According to DFT-PBEsol, YGaSnSi [#123] has a density of states within about 0.2 eV of the Fermi energy of 0.416 states/eV per atom, a G_VRH of 35.61 GPa, a Hill-averaged Young's modulus of 92.05 GPa, a single-crystal elastic constant C11 of 115.7 GPa, a single-crystal elastic constant C12 of 60.85 GPa and a single-crystal elastic constant C13 of 49.98 GPa.

According to DFT (LDA), TaRhCoPt [#47] (+1% strain along [001], no Poisson relaxation) has a density of states within about 0.2 eV of the Fermi energy of 0.722 states/eV per atom, an average electron speed at the Fermi level of 2.911 10⁵ m/s, an electron spin polarization in an energy window around EF of -2.31 %, a maximum local spin moment of 0.295 μB, a strain-induced change in total energy of 1.534 meV/atom and a uniaxial stress (+ tensile, − compressive) of 4.524 GPa.

According to DFT (r2SCAN), AuAg2Sn4 [#12] (-1.5% (001) biaxial strain) has a density of states within about 0.2 eV of the Fermi energy of 0.367 states/eV per atom, a strain-induced change in total energy of 3.334 meV/atom and a ⟨σ∥⟩ (tension positive) of -1.449 GPa.

At the WC level, Nb3Ru [Pm-3n] (+1% uniaxial strain along [111]) shows a density of states within about 0.2 eV of the Fermi energy of 0.733 states/eV per atom.

At the DFT (r2SCAN) level, RbAgBr3 [#87] shows a density of states within about 0.2 eV of the Fermi energy of 0.224 states/eV per atom.

At the MS1 level, CeCu2Pb2 [#139] (remark: doubtful: the cells may be in different spin or electronic states, so their differences needn't come from the stated change) shows a density of states within about 0.2 eV of the Fermi energy of 0.494 states/eV per atom.

At the SOGGA11 level, Mn2Ni3 [#166] (-1.2% (10-10) biaxial strain) (remark: doubtful: the run may have ended in a false, metastable or unconverged electronic or spin state) shows a density of states within about 0.2 eV of the Fermi energy of 1.891 states/eV per atom and a maximum local spin moment of 0.000 μB.

According to DFT (LDA), ZnRhSi2 [P4/nmm] (+4.5% uniaxial strain along [010]) has a density of states within about 0.2 eV of the Fermi energy of 0.296 states/eV per atom and a uniaxial stress (+ tensile, − compressive) of 3.241 GPa.

According to DFT (r2SCAN), MgCo2Zn3Si2 [P3m1] has a density of states within about 0.2 eV of the Fermi energy of 0.241 states/eV per atom.

At the rev-vdW-DF2 level, Ga2PN [#38] shows a density of states within about 0.2 eV of the Fermi energy of 0.030 states/eV per atom.

At the BEEF-vdW level, CoNi3Si4 [#146] (+1% (11-20) biaxial strain) shows a density of states within about 0.2 eV of the Fermi energy of 0.290 states/eV per atom.

At the hybrid DFT (HSE06) level, VRe [#11] (shear strain of +3% between the [010] and [100] directions) shows a density of states within about 0.2 eV of the Fermi energy of 0.403 states/eV per atom and an average electron speed at the Fermi level of 6.407 10⁵ m/s.